Computed values

TaMo₂N₃ (space group P3̄m1), P = 9 GPa; DFT (PBE); density of states within about 0.2 eV of the Fermi level 0.550 states/eV per atom
CsCl-type ZnSc; DFT (PBE); density of states within about 0.2 eV of the Fermi level 0.958 states/eV per atom; mean Fermi velocity 3.450 10⁵ m/s
CdPbSi (space group P6₃/mmc); DFT (LDA) (remark: doubtful); density of states within about 0.2 eV of the Fermi level 0.482 states/eV per atom
Ta₂Ir₃Pt₃B₂ (space group P4mm); DFT (PBE); density of states within about 0.2 eV of the Fermi level 0.363 states/eV per atom
TaV₂W₃ (space group Cmmm); DFT (PBEsol) (remark: doubtful: the k-mesh, or the interpolation on it, may be too coarse); density of states within about 0.2 eV of the Fermi level 0.817 states/eV per atom
RuCuAl₄ (space group P4/mmm), (001)-plane biaxial strain: -1%; DFT (PBEsol); density of states within about 0.2 eV of the Fermi level 0.343 states/eV per atom; energy relative to the unstrained cell 2.265 meV/atom; mean in-plane stress, positive in tension -2.219 GPa
LuIn₃ (space group Pm3̄m); DFT (PBE); density of states within about 0.2 eV of the Fermi level 0.410 states/eV per atom; shear modulus (Hill average) 24.20 GPa; Young's modulus (Hill average) 63.26 GPa; elastic constant C11 83.54 GPa; elastic constant C12 40.23 GPa; elastic constant C44 26.05 GPa
orthorhombic platinum monogermanide, -3.6% (001) biaxial strain, out-of-plane dimension fixed; DFT (LDA); density of states within about 0.2 eV of the Fermi level 0.225 states/eV per atom
HfTiTe₄ (space group P3̄m1), under uniaxial strain of -1.5% in the [112̄0] direction; PBE+D3(BJ); density of states within about 0.2 eV of the Fermi level 0.399 states/eV per atom; energy relative to the unstrained cell 1.445 meV/atom; uniaxial stress, positive in tension -1.156 GPa
IrCo₃GeSi₃ (space group Pm), using the IrPt₃GeSi₃ cell parameters; DFT (PBEsol); density of states within about 0.2 eV of the Fermi level 0.749 states/eV per atom
MnHg₂Pb₂ (space group Fmmm); WC; density of states within about 0.2 eV of the Fermi level 0.594 states/eV per atom; spin polarisation near the Fermi level -13.78 %; largest spin moment on one atom 2.914 μB
ZrMoCS (space group P6̄m2), using the TiMoCS cell parameters; DFT (PBE); density of states within about 0.2 eV of the Fermi level 0.435 states/eV per atom
Ge₃SiC₂ (space group P3m1), P = 2 GPa; r2SCAN+SOC; density of states within about 0.2 eV of the Fermi level 0.275 states/eV per atom
Mn₄InAlC₂ (space group P6̄m2); DFT (r2SCAN); density of states within about 0.2 eV of the Fermi level 0.417 states/eV per atom; spin polarisation near the Fermi level -59.08 %; largest spin moment on one atom 2.701 μB
molybdenum mononitride (MoN) (space group I4/mmm); DFT (PBE) (remark: doubtful: the k-mesh, or the interpolation on it, may be too coarse); density of states within about 0.2 eV of the Fermi level 0.457 states/eV per atom
Ir4PtNi2Al (space group R-3m); DFT (PBEsol); density of states within about 0.2 eV of the Fermi level 1.331 states/eV per atom
FeMnPtNi (space group Pmmm); revPBE (remark: not the ground state); density of states within about 0.2 eV of the Fermi level 1.113 states/eV per atom; mean Fermi velocity 2.894 10⁵ m/s; spin polarisation near the Fermi level 24.49 %; largest spin moment on one atom 2.761 μB
zinc aluminate (ZnAl₂O₄) (space group I4/mmm); AM05; density of states within about 0.2 eV of the Fermi level 0.094 states/eV per atom
B2 AuZn (space group Pm3̄m), P = 12 GPa; DFT (PBE); density of states within about 0.2 eV of the Fermi level 0.227 states/eV per atom; mean Fermi velocity 14.93 10⁵ m/s
Pt₂BeAg (space group Fm3̄m); optB88-vdW (remark: doubtful); density of states within about 0.2 eV of the Fermi level 0.174 states/eV per atom
Ba₂BiTaO₆ (space group P4/mmm), using the Sr₂BiTaO₆ cell parameters; DFT (r2SCAN); density of states within about 0.2 eV of the Fermi level 0.092 states/eV per atom
SrCaZrRuO₆ (space group Pmmm); DFT (PBEsol) (remark: doubtful); density of states within about 0.2 eV of the Fermi level 0.426 states/eV per atom; spin polarisation near the Fermi level 0.72 %; largest spin moment on one atom 0.335 μB
HfZrN2 (space group C2/m), -2.4% uniaxial strain along [010]; DFT (LDA); density of states within about 0.2 eV of the Fermi level 0.300 states/eV per atom
WMoN₂ (space group P3̄m1); PBEsol+SOC; density of states within about 0.2 eV of the Fermi level 0.437 states/eV per atom; mean Fermi velocity 7.228 10⁵ m/s